Relaxed structures from a DFT study of O on N's site in AlN (P63mc)

They can include metastable forms and reference structures, such as a clean host or a free molecule. Learned potentials proposed many of the starting structures, and made any amorphous part.

A periodic cell (Al80N79O, charge -1), relaxed in HSE06:
160
Lattice="-12.4285 0 0 6.2142 -5.3817 9.9579 -1.5536 13.4542 0" pbc="T T T"
Al -6.222 1.794 0.003
Al -3.125 1.796 0.024
Al -10.872 4.497 0.015
Al -4.663 4.49 0.005
Al -1.568 4.5 0.024
Al -12.429 7.181 0.007
Al -3.115 7.186 0.004
Al -10.867 9.867 0.003
Al -1.55 9.867 0.004
Al -9.317 12.551 0.002
Al -3.11 12.552 0.009
N -6.224 7.106 1.79
N -4.608 9.905 1.795
N -10.871 -0.899 1.89
N -7.756 -0.912 1.903
N -4.664 -0.904 1.898
N -1.549 -0.899 1.905
N -9.323 1.789 1.891
N -6.215 1.791 1.903
N -3.118 1.794 1.919
N -0.002 1.797 1.891
N -10.869 4.494 1.914
N -7.769 4.475 1.895
N -4.66 4.487 1.903
N -1.563 4.493 1.919
N -9.316 7.182 1.897
N -3.117 7.184 1.905
N 0.003 7.177 1.907
N -7.723 9.843 1.902
N -10.854 9.863 1.904
N -1.547 9.861 1.902
Al -6.122 8.913 2.271
Al -10.879 0.896 2.475
Al -7.769 0.889 2.483
Al -4.668 0.885 2.5
Al -1.553 0.896 2.481
Al -9.319 3.583 2.484
Al -6.211 3.586 2.489
Al -3.115 3.59 2.502
Al -0.001 3.59 2.481
Al -10.866 6.29 2.499
Al -7.761 6.276 2.464
Al -4.674 6.291 2.519
Al -1.56 6.29 2.498
Al -9.291 8.975 2.517
Al -3.122 8.978 2.522
Al 0.009 8.975 2.496
Al -7.758 11.637 2.518
Al -10.871 11.659 2.489
Al -4.659 11.653 2.472
Al -1.548 11.655 2.486
O -5.557 8.572 3.887
N -9.329 -1.786 4.392
N -6.243 -1.791 4.408
N -3.125 -1.826 4.369
N 0.005 -1.792 4.386
N -7.775 0.901 4.384
N -4.667 0.875 4.4
N -1.555 0.881 4.386
N 1.553 0.902 4.381
N -9.311 3.6 4.385
N -6.211 3.576 4.39
N -3.1 3.567 4.398
N 0.005 3.588 4.386
N -4.641 6.219 4.419
N -7.742 6.305 4.364
N -1.542 6.279 4.394
N 1.573 6.294 4.399
N -9.314 8.997 4.409
N -3.064 8.985 4.421
N 0.014 8.977 4.393
Al -7.778 -0.891 4.987
Al -4.676 -0.938 4.989
Al -1.568 -0.927 4.963
Al 1.549 -0.893 4.974
Al -9.321 1.803 4.965
Al -6.219 1.784 4.98
Al -3.111 1.775 4.972
Al -0.004 1.79 4.967
Al -7.749 4.506 4.965
Al -4.653 4.463 4.993
Al -1.553 4.484 4.972
Al 1.561 4.495 4.967
Al -9.287 7.209 4.983
Al -6.196 7.247 4.965
Al -3.108 7.179 4.975
Al 0.008 7.186 4.976
Al -4.754 9.813 4.972
Al -1.542 9.87 4.991
Al 1.561 9.874 4.989
Al -7.732 9.866 5.157
N -3.086 -3.589 6.896
N 0.003 -3.584 6.892
N 3.078 -3.581 6.892
N -7.792 -0.866 6.891
N -4.674 -0.9 6.895
N -1.563 -0.907 6.865
N 1.547 -0.896 6.874
N -6.219 1.796 6.884
N -3.112 1.788 6.872
N -0.003 1.791 6.871
N 3.104 1.805 6.861
N -7.76 4.495 6.865
N -4.653 4.47 6.893
N -1.55 4.481 6.875
N 1.556 4.49 6.871
N -9.314 7.191 6.885
N -6.2 7.159 6.885
N -3.1 7.171 6.883
N -0.002 7.18 6.876
N -6.338 -3.513 7.063
Al -1.564 0.884 7.443
Al 1.56 0.896 7.447
Al 3.118 3.595 7.444
Al 1.558 6.292 7.447
Al -6.266 9.002 7.361
Al -3.115 -1.806 7.468
Al -0.007 -1.794 7.466
Al 3.099 -1.79 7.477
Al -6.25 -1.744 7.53
Al -7.78 0.915 7.475
Al -4.664 0.896 7.468
Al -6.213 3.593 7.471
Al -3.102 3.58 7.466
Al 0.003 3.587 7.452
Al -7.758 6.289 7.466
Al -4.655 6.275 7.466
Al -1.552 6.277 7.462
Al -3.107 8.967 7.467
Al -0.013 8.972 7.477
Al 3.053 8.977 7.527
N -4.671 -4.483 9.337
N -1.571 0.882 9.334
N 1.569 0.889 9.337
N 3.125 3.586 9.335
N 1.552 6.296 9.339
N -1.552 -4.491 9.376
N 1.544 -4.485 9.378
N 4.628 -4.493 9.418
N -6.222 -1.755 9.421
N -3.115 -1.793 9.372
N -0.002 -1.791 9.369
N 3.103 -1.793 9.381
N -4.661 0.906 9.372
N 4.655 0.909 9.378
N -6.209 3.591 9.372
N -3.098 3.587 9.366
N 0.01 3.581 9.356
N -7.771 6.278 9.369
N -4.655 6.275 9.372
N -1.549 6.273 9.364
Al -6.22 -3.583 9.926
Al -3.123 -3.599 9.935
Al -0.002 1.758 9.888
Al -1.547 4.482 9.949
Al 1.583 4.502 9.891
Al -6.213 7.188 9.936
Al -1.56 -0.903 9.952
Al -3.104 1.796 9.955
Al -0.001 7.174 9.957

A periodic cell (Al80N79O, charge +1), relaxed in HSE06:
160
Lattice="-12.4285 0 0 6.2142 -5.3817 9.9579 -1.5536 13.4542 0" pbc="T T T"
Al -12.429 1.79 -0.001
Al -6.213 1.793 0
Al -3.108 1.793 0.001
Al -6.211 7.177 -0.001
Al -3.111 7.177 -0.001
Al -7.765 9.87 0.001
Al -4.661 9.867 0.01
Al -1.557 9.87 0
Al -12.429 12.559 0
Al -9.321 12.559 0
Al -6.215 12.559 0.01
Al -3.107 12.559 0.01
N -10.876 -0.897 1.9
N -7.766 -0.897 1.9
N -4.66 -0.898 1.906
N -1.554 -0.897 1.906
N -9.321 1.794 1.901
N -6.212 1.793 1.901
N -3.107 1.792 1.901
N -0.001 1.794 1.902
N -10.875 4.488 1.917
N -7.766 4.484 1.9
N -4.66 4.485 1.9
N -1.555 4.484 1.9
N -9.324 7.174 1.917
N -6.214 7.177 1.902
N -3.107 7.177 1.902
N 0.003 7.174 1.917
N -10.875 9.869 1.9
N -7.767 9.867 1.902
N -4.66 9.867 1.906
N -1.554 9.867 1.902
Al -10.875 6.279 2.4
Al -10.875 0.896 2.488
Al -7.765 0.897 2.488
Al -4.661 0.897 2.494
Al -1.556 0.896 2.492
Al -9.312 3.582 2.48
Al -6.21 3.584 2.488
Al -3.111 3.584 2.488
Al -0.009 3.582 2.481
Al -7.758 6.273 2.481
Al -4.661 6.277 2.486
Al -1.563 6.274 2.481
Al -9.321 8.981 2.481
Al -6.213 8.971 2.491
Al -3.108 8.971 2.491
Al 0 8.981 2.481
Al -10.874 11.666 2.488
Al -7.768 11.663 2.492
Al -4.661 11.661 2.496
Al -1.553 11.663 2.491
N -9.321 -1.791 4.389
N -6.217 -1.795 4.393
N -3.107 -1.794 4.395
N 0.003 -1.794 4.391
N -7.768 0.902 4.391
N -4.661 0.896 4.395
N -1.553 0.9 4.393
N 1.553 0.904 4.39
N -9.325 3.604 4.386
N -6.215 3.588 4.391
N -3.107 3.587 4.391
N 0.003 3.604 4.386
N -7.782 6.274 4.386
N -4.661 6.276 4.389
N -1.54 6.274 4.386
O 1.553 6.28 4.375
N -9.333 8.96 4.386
N -6.218 8.967 4.392
N -3.104 8.967 4.391
N 0.011 8.96 4.385
Al -7.768 -0.893 4.981
Al -4.661 -0.897 4.984
Al -1.553 -0.897 4.982
Al 1.554 -0.893 4.98
Al -9.319 1.791 4.979
Al -6.212 1.793 4.983
Al -3.109 1.792 4.984
Al -0.002 1.79 4.98
Al 1.553 4.426 4.992
Al -7.759 4.48 4.984
Al -4.661 4.482 4.981
Al -1.563 4.479 4.984
Al -9.27 7.206 4.992
Al -6.209 7.176 4.979
Al -3.112 7.176 4.979
Al -0.052 7.206 4.992
Al -7.765 9.871 4.98
Al -4.66 9.866 4.981
Al -1.556 9.871 4.979
Al 1.553 9.879 4.983
N -6.218 -3.592 6.878
N -3.107 -3.59 6.881
N 0.005 -3.592 6.876
N 3.107 -3.588 6.878
N -7.769 -0.895 6.882
N -4.661 -0.898 6.887
N -1.552 -0.897 6.883
N 1.554 -0.895 6.879
N -6.213 1.794 6.886
N -3.107 1.793 6.887
N 0.002 1.8 6.878
N 3.106 1.8 6.878
N -7.768 4.485 6.88
N -4.66 4.484 6.882
N -1.553 4.485 6.88
N 1.554 4.501 6.861
N -9.335 7.168 6.861
N -6.218 7.174 6.876
N -3.103 7.173 6.876
N 0.014 7.167 6.86
Al -6.216 -1.794 7.47
Al -3.106 -1.795 7.47
Al 0.002 -1.794 7.468
Al 3.106 -1.791 7.47
Al -7.769 0.898 7.47
Al -4.661 0.896 7.474
Al -1.552 0.897 7.47
Al 1.554 0.898 7.469
Al -6.212 3.588 7.472
Al -3.109 3.587 7.472
Al -0.004 3.589 7.472
Al 3.111 3.589 7.472
Al -7.765 6.276 7.472
Al -4.66 6.279 7.468
Al -1.556 6.275 7.471
Al 1.554 6.28 7.492
Al -6.214 8.97 7.469
Al -3.106 8.969 7.469
Al 0.003 8.974 7.471
Al 3.104 8.974 7.472
N -4.661 -4.484 9.369
N -1.552 -4.485 9.368
N 1.554 -4.489 9.366
N 4.659 -4.489 9.367
N -6.215 -1.795 9.374
N -3.107 -1.794 9.374
N 0.002 -1.796 9.368
N 3.106 -1.796 9.369
N -4.661 0.898 9.387
N -1.552 0.899 9.374
N 1.554 0.898 9.369
N 4.659 0.899 9.374
N -6.216 3.59 9.375
N -3.105 3.59 9.375
N 0.004 3.592 9.368
N 3.103 3.592 9.368
N -7.772 6.282 9.367
N -4.661 6.281 9.368
N -1.549 6.281 9.367
N 1.553 6.28 9.374
Al -3.106 -3.591 9.956
Al -4.661 -0.904 9.951
Al -1.55 -0.899 9.954
Al 1.553 -0.898 9.957
Al 4.657 -0.899 9.955
Al -6.22 1.798 9.952
Al -3.101 1.797 9.952
Al -4.661 4.49 9.956

A periodic cell (Al80N79O, charge +1), relaxed in HSE06:
160
Lattice="-12.4285 0 0 6.2142 -5.3817 9.9579 -1.5536 13.4542 0" pbc="T T T"
Al -6.214 1.796 0.009
Al -3.106 1.796 0.009
Al -4.661 4.484 0
Al -9.317 12.561 0
Al -6.213 12.558 0.009
Al -3.109 12.561 -0.001
N -10.874 -0.895 1.899
N -7.766 -0.897 1.901
N -4.66 -0.896 1.905
N -1.553 -0.896 1.901
N -9.319 1.794 1.899
N -6.213 1.793 1.905
N -3.106 1.794 1.905
N 0 1.794 1.899
N -10.874 4.485 1.9
N -7.765 4.483 1.9
N -4.66 4.483 1.9
N -1.554 4.485 1.901
N -9.318 7.175 1.899
N -6.213 7.176 1.899
N -3.108 7.175 1.899
N 0.001 7.179 1.916
N -10.877 9.865 1.916
N -7.767 9.868 1.901
N -4.659 9.868 1.901
N -1.55 9.865 1.916
Al 0.001 8.97 2.398
Al -10.874 0.903 2.486
Al -7.767 0.9 2.491
Al -4.66 0.898 2.495
Al -1.553 0.9 2.49
Al -9.318 3.588 2.487
Al -6.213 3.587 2.493
Al -3.109 3.587 2.491
Al 0.001 3.587 2.487
Al -10.865 6.273 2.479
Al -7.763 6.275 2.486
Al -4.663 6.275 2.487
Al -1.562 6.273 2.48
Al -9.311 8.964 2.48
Al -6.213 8.968 2.485
Al -3.115 8.965 2.48
Al -10.874 11.672 2.48
Al -7.766 11.662 2.49
Al -4.661 11.662 2.49
Al -1.553 11.672 2.48
N -9.332 -1.803 4.385
N -6.217 -1.796 4.391
N -3.103 -1.796 4.39
N 0.012 -1.803 4.384
N -7.77 0.896 4.392
N -4.66 0.897 4.394
N -1.55 0.897 4.39
N 1.554 0.9 4.388
N -9.321 3.593 4.39
N -6.214 3.587 4.394
N -3.106 3.592 4.392
N 0.001 3.595 4.389
N -7.767 6.279 4.389
N -4.659 6.278 4.39
N -1.55 6.295 4.385
N 1.551 6.296 4.385
N -9.335 8.965 4.385
N -6.213 8.967 4.388
N -3.092 8.965 4.385
O 0.001 8.971 4.374
Al -7.764 -0.892 4.979
Al -4.66 -0.897 4.98
Al -1.555 -0.892 4.978
Al 1.554 -0.884 4.982
Al -9.321 1.798 4.98
Al -6.214 1.794 4.983
Al -3.106 1.794 4.981
Al 0.001 1.798 4.979
Al -7.765 4.484 4.982
Al -4.662 4.483 4.983
Al -1.555 4.482 4.979
Al 1.557 4.482 4.978
Al 0.001 7.118 4.991
Al -9.311 7.171 4.983
Al -6.213 7.173 4.98
Al -3.116 7.17 4.983
Al -7.762 9.867 4.978
Al -4.665 9.867 4.978
Al -1.604 9.897 4.99
Al 1.606 9.897 4.991
N -6.217 -3.589 6.875
N -3.102 -3.59 6.875
N 0.015 -3.596 6.859
N 3.095 -3.595 6.86
N -7.771 -0.901 6.877
N -4.659 -0.899 6.88
N -1.548 -0.901 6.875
N 1.554 -0.897 6.877
N -6.214 1.793 6.886
N -3.104 1.794 6.882
N 0.002 1.796 6.878
N 3.107 1.796 6.881
N -7.766 4.485 6.885
N -4.66 4.484 6.886
N -1.551 4.491 6.878
N 1.553 4.491 6.877
N -9.32 7.176 6.879
N -6.213 7.175 6.881
N -3.106 7.176 6.879
N 0.001 7.192 6.86
Al -6.213 -1.794 7.468
Al -3.105 -1.794 7.468
Al 0.004 -1.79 7.47
Al 3.105 -1.789 7.471
Al -7.769 0.897 7.469
Al -4.659 0.896 7.469
Al -1.551 0.897 7.467
Al 1.553 0.9 7.469
Al -6.214 3.587 7.473
Al -3.105 3.588 7.469
Al 0.001 3.589 7.468
Al 3.107 3.589 7.469
Al -7.765 6.279 7.471
Al -4.661 6.278 7.471
Al -1.557 6.28 7.471
Al 1.559 6.28 7.471
Al -6.213 8.97 7.467
Al -3.108 8.966 7.47
Al 0.001 8.97 7.491
Al 3.111 8.967 7.47
N -4.66 -4.482 9.367
N -1.549 -4.482 9.366
N 1.554 -4.484 9.373
N 4.657 -4.482 9.366
N -6.214 -1.793 9.368
N -3.105 -1.794 9.367
N 0.002 -1.798 9.365
N 3.106 -1.798 9.366
N -4.66 0.897 9.373
N -1.551 0.895 9.367
N 1.554 0.895 9.368
N 4.661 0.896 9.373
N -6.214 3.589 9.386
N -3.105 3.59 9.373
N 0.001 3.589 9.368
N 3.106 3.59 9.373
N -7.769 6.281 9.374
N -4.658 6.281 9.374
N -1.549 6.283 9.367
N 1.551 6.283 9.367
Al -6.213 -3.586 9.956
Al -3.105 -3.586 9.957
Al -4.659 -0.9 9.955
Al -1.552 -0.898 9.957
Al 4.661 -0.9 9.956
Al -6.214 1.787 9.95
Al -3.102 1.792 9.953
Al 0.001 1.793 9.956
Al 3.104 1.792 9.954
Al -4.654 4.488 9.951
Al -1.549 4.487 9.956
Al 1.551 4.487 9.956
Al 4.655 4.489 9.951
Al -6.213 7.181 9.955

A periodic cell (Al80N79O, net moment 1 μB), relaxed in HSE06:
160
Lattice="-12.4285 0 0 6.2142 -5.3817 9.9579 -1.5536 13.4542 0" pbc="T T T"
Al -6.207 1.788 0.002
Al -3.107 1.789 0.003
Al -10.872 4.488 0.002
Al -1.553 4.485 0.003
Al -12.425 7.175 0
Al -10.871 9.865 0
Al -1.55 9.865 0.001
Al -12.425 12.556 0.002
N -10.871 -0.902 1.899
N -7.772 -0.9 1.884
N -4.657 -0.901 1.884
N -1.54 -0.899 1.884
N -9.32 1.79 1.897
N -6.207 1.785 1.902
N -3.105 1.786 1.904
N 0.005 1.795 1.899
N -10.871 4.489 1.903
N -7.763 4.473 1.897
N -4.655 4.472 1.894
N -1.553 4.486 1.904
N -6.21 7.14 1.866
N -9.313 7.179 1.901
N -3.107 7.179 1.9
N 0.003 7.176 1.901
N -10.864 9.862 1.905
N -7.754 9.862 1.892
N -4.666 9.862 1.891
N -1.557 9.862 1.905
Al -6.21 8.931 2.371
Al -10.873 0.894 2.487
Al -7.766 0.893 2.484
Al -4.657 0.883 2.501
Al -1.547 0.894 2.485
Al -9.321 3.582 2.484
Al -6.209 3.576 2.486
Al -3.102 3.578 2.488
Al 0.004 3.589 2.487
Al -10.87 6.283 2.489
Al -7.77 6.262 2.473
Al -4.65 6.261 2.472
Al -1.552 6.281 2.489
Al -9.303 8.973 2.504
Al -3.117 8.973 2.504
Al 0.004 8.97 2.491
Al -10.871 11.659 2.49
Al -7.77 11.669 2.471
Al -4.65 11.669 2.47
Al -1.55 11.659 2.49
O -6.209 8.777 4.228
N -6.252 -1.756 4.348
N -3.063 -1.756 4.348
N -9.323 -1.794 4.388
N 0.008 -1.795 4.387
N -7.773 0.906 4.385
N -4.657 0.87 4.399
N -1.54 0.906 4.387
N 1.555 0.896 4.389
N -9.324 3.587 4.385
N -6.209 3.578 4.387
N -3.101 3.578 4.388
N 0.005 3.597 4.389
N -7.77 6.259 4.376
N -4.65 6.257 4.376
N -1.557 6.289 4.39
N 1.564 6.293 4.39
N -9.248 8.992 4.407
N -3.173 8.991 4.406
N 0.003 8.974 4.39
Al -4.657 -0.964 4.988
Al -7.779 -0.885 4.972
Al -1.535 -0.886 4.971
Al 1.556 -0.902 4.977
Al -9.322 1.795 4.975
Al -6.206 1.777 4.976
Al -3.107 1.778 4.975
Al 0.006 1.801 4.976
Al -7.768 4.465 4.973
Al -4.651 4.464 4.975
Al -1.553 4.487 4.974
Al 1.558 4.493 4.974
Al -6.21 7.081 4.961
Al -9.306 7.19 4.978
Al -3.115 7.188 4.978
Al 0.003 7.181 4.977
Al -7.669 9.945 5.028
Al -4.753 9.943 5.027
Al -1.573 9.866 4.976
Al 1.58 9.867 4.976
N -6.21 7.194 6.843
N -6.237 -3.591 6.925
N -3.078 -3.592 6.923
N 0.006 -3.591 6.874
N 3.109 -3.591 6.875
N -7.765 -0.896 6.877
N -4.658 -0.896 6.895
N -1.55 -0.899 6.874
N 1.558 -0.901 6.878
N -6.212 1.794 6.88
N -3.104 1.794 6.877
N 0.005 1.793 6.88
N 3.112 1.795 6.876
N -7.761 4.487 6.873
N -4.659 4.486 6.874
N -1.55 4.482 6.876
N 1.558 4.484 6.876
N -9.317 7.173 6.878
N -3.103 7.173 6.877
N 0.004 7.174 6.876
Al -6.213 -1.79 7.482
Al -3.103 -1.792 7.48
Al 0.002 -1.798 7.464
Al 3.113 -1.798 7.465
Al -7.764 0.897 7.467
Al -4.658 0.896 7.466
Al -1.553 0.894 7.459
Al 1.561 0.892 7.46
Al -6.211 3.586 7.467
Al -3.105 3.586 7.462
Al 0.004 3.586 7.462
Al 3.112 3.588 7.463
Al -7.764 6.282 7.461
Al -4.657 6.282 7.462
Al -1.55 6.277 7.461
Al 1.557 6.278 7.461
Al -6.211 8.992 7.471
Al -3.089 8.965 7.477
Al 0.004 8.97 7.46
Al 3.096 8.965 7.478
N -4.659 -4.49 9.37
N -1.543 -4.49 9.375
N 1.557 -4.486 9.361
N 4.657 -4.49 9.377
N -6.212 -1.79 9.38
N -3.105 -1.794 9.378
N 0.004 -1.799 9.366
N 3.113 -1.799 9.368
N -4.658 0.901 9.371
N -1.556 0.89 9.36
N 1.564 0.889 9.36
N 4.664 0.897 9.369
N -6.211 3.588 9.37
N -3.105 3.588 9.363
N 0.004 3.581 9.369
N 3.113 3.587 9.363
N -7.759 6.276 9.359
N -4.663 6.277 9.359
N -1.551 6.276 9.361
N 1.558 6.276 9.361
Al 0.004 1.773 9.926
Al -1.554 4.485 9.942
Al 1.562 4.485 9.942
Al -3.107 7.173 9.949
Al 0.004 7.176 9.947
Al 3.114 7.174 9.95
Al -6.214 -3.59 9.954
Al -3.102 -3.592 9.953
Al -1.55 -0.904 9.954
Al 1.559 -0.906 9.95
Al -3.105 1.795 9.955
Al 3.112 1.794 9.955
